First-principles data

Q: What does r2SCAN+D3(BJ) give for a P-for-Se substitution (P$_{Se}$) (site 4 of 6) in ZrSn$_4$S$_4$Se$_6$ (space group P3m1) (1 in 18)?
A: The unit cell dimension a is 3.743 angstrom, the cell parameter along the c axis is 30.62 angstrom, the ⟨d$_{NN}$⟩ (dopant site, 3-fold coordination) is 2.612 angstrom and the relative variation of the volume per atom is -0.312 %.

Task: estimate the RPA@r2SCAN result for Al$_3$BAsP$_3$ (space group Cm).
Answer: E$_f$ -0.56 eV/atom

Task: estimate the DFT-LDA result for a Zr-for-Nb substitution (Zr$_{Nb}$) (3-fold site) in hexagonal perovskite Ba$_5$Nb$_4$O$_{15}$ (1 in 4).
Answer: M$_{tot}$ per cell 1 Bohr magnetons and maximum local spin moment 0.292 Bohr magnetons

Q: What does HSE06 hybrid DFT give for a neutral I-on-C antisite in Ba2CN2I2 (space group C2/m) (28-atom cell, from the pure elements) (remark: doubtful: it includes the strain energy of another functional's geometry)?
A: The defect formation energy is 6.00 eV.

Task: estimate the PBEsol+SOC result for a P-for-O substitution (P$_{O}$) (4-fold site) in gamma-Ba$_4$Ta$_2$O$_9$ (space group P6$_3$/m) (1 in 18) (remark: doubtful: differences from other cells or methods may come from unequal k-meshes, smearings or other settings).
Answer: maximum local spin moment 0.320 Bohr magnetons

Q: What does r2SCANh give for Mg$_2$Zn$_3$O$_5$ (space group C2)?
A: The calculated E$_{gap}$ is 3.14 eV.
Measurements on Zn0.6Mg0.4O (alloy, wurtzite, P63mc) find an optical gap of 4.35 eV (film, 298 K, direct-gap plot, excitonic edge, barrier layer, optical transmittance).

Task: estimate the HSE06 hybrid DFT result for a neutral C vacancy (site 1 of 2) in Ti5C3P2 (space group R-3m) (40-atom cell).
Answer: mean density of states in a window of roughly ±0.4 eV centred on E$_F$ 0.320 states/eV per atom

Task: estimate the DFT (PBEsol) result for S substituting for N (next to 1 Cr, 1 Ti and 4 W) in TiWCr2N2 (space group P4mm) (1 in 8).
Answer: mean density of states in a window of roughly ±0.4 eV centred on E$_F$ 0.516 states/eV per atom

Q: What does r2SCAN meta-GGA give for a (100) slab of PbFCl-type YOCl (7.7 Å film)?
A: The EA is 1.81 eV.

Task: estimate the HLE16 result for In substituting for Hf in HfO2 (space group Pca21) (1 in 8).
Answer: calculated widest gap in the density of states around E$_F$ 4.331 eV and calculated HOMO-LUMO energy gap ΔE$_{HL}$ 0.000 eV
In experiments on undoped HfO2 (phase not stated), the band gap is 5.6 eV.

Task: estimate the MS1 result for a Pd-for-Ge substitution (Pd$_{Ge}$) in CuAl2-type FeGe$_2$ (1 in 16).
Answer: mean density of states in a window of roughly ±0.4 eV centred on E$_F$ 0.445 states/eV per atom, spin polarisation of the electronic states near the Fermi level -15.19 %, M$_{tot}$ per cell 10.99 Bohr magnetons and maximum local spin moment 1.621 Bohr magnetons

Task: estimate the r2SCAN meta-GGA result for an Y-for-Sc substitution (Y$_{Sc}$) (site 3 of 5) in Sc$_5$Cu$_5$O$_{13}$ (space group P1) (20% Y).
Answer: unit cell dimension a 5.806 angstrom, cell parameter along the b axis 5.968 angstrom, cell parameter along the c axis 8.843 angstrom, ⟨d$_{NN}$⟩ (dopant site, 7-fold coordination) 2.298 angstrom and relative variation of the volume per atom 3.162 %

Q: What does HISS give for the (100) surface of BaS3 (space group Aea2) (10.3 Å film)?
A: The valence band maximum below the vacuum level is 5.23 eV.

Task: estimate the HSEsol result for a neutral O interstitial in YInAl2N4 (space group I-4) (40-atom cell).
Answer: calculated widest gap in the density of states around E$_F$ 2.913 eV and calculated HOMO-LUMO energy gap ΔE$_{HL}$ 2.913 eV

Task: estimate the HSE06 hybrid DFT result for a Ti-for-Hf substitution (Ti$_{Hf}$) in HfPd$_2$Cu (space group Pmmn) (1 in 8).
Answer: substitution energy E$_{sub}$ 0.62 eV

Q: What does TM give for the (11-20) surface of Zn3Al (space group R-3m) (8.4 Å film)?
A: The mean density of states in a window of roughly ±0.2 eV centred on E$_F$ is 0.308 states/eV per atom.

Task: estimate the r2SCAN+SOC result for a neutral Ta-on-Hf antisite (Ta$_{Hf}$) (site 1 of 2) in Hf$_2$Ta$_3$Mo$_3$C$_8$ (space group P1) (32-atom cell) (remark: doubtful: the cells may differ in a second way, such as a distortion that only some of them made, so their differences needn't come from the stated change).
Answer: mean density of states in a window of roughly ±0.4 eV centred on E$_F$ 0.267 states/eV per atom

Task: estimate the SCAN result for a neutral vacant Ge site (Va$_{Ge}$) (next to 3 Ge and 1 Si) in SnGe$_5$Si$_8$ (space group Cm) (42-atom cell) (remark: doubtful: the moment doesn't fit the electron count, so bands are partly filled on this k-mesh).
Answer: calculated HOMO-LUMO energy gap ΔE$_{HL}$ 0.000 eV

Q: What does HSE06 hybrid DFT give for a (100) slab of CaPdAlSi$_2$ (space group I$\bar{4}$m2) (8.1 Å film) (remark: doubtful)?
A: The mean density of states in a window of roughly ±0.2 eV centred on E$_F$ is 0.268 states/eV per atom.

Task: estimate the r2SCAN meta-GGA result for a Ru-for-Fe substitution (Ru$_{Fe}$) in LiFeAl$_2$O$_6$ (space group C2/m) (1 in 5) (remark: not the ground state; doubtful: two programs disagree under PBEsol).
Answer: substitution energy E$_{sub}$ 0.96 eV

Q: What does HSE06 hybrid DFT give for Li$_3$Hg$_2$In$_3$SeS$_7$ (space group P1)?
A: The bulk modulus K is 43 GPa.

Task: estimate the DFT (PBEsol) result for K$_2$HfH$_2$F$_4$ (space group Amm2).
Answer: calculated E$_{gap}$ 3.46 eV

Task: estimate the r2SCAN meta-GGA result for a neutral Al vacancy (site 4 of 4) in InAl2As3 (space group P3m1) (36-atom cell, from the pure elements) (remark: doubtful).
Answer: defect formation energy 3.57 eV

Task: estimate the PET-OMat-S (machine-learned potential) result for a Sb-for-Te substitution (Sb$_{Te}$) (site 3 of 7) in Cd$_7$ZnSeTe$_7$ (space group Cm) (1 in 21).
Answer: substitution energy E$_{sub}$ 1.42 eV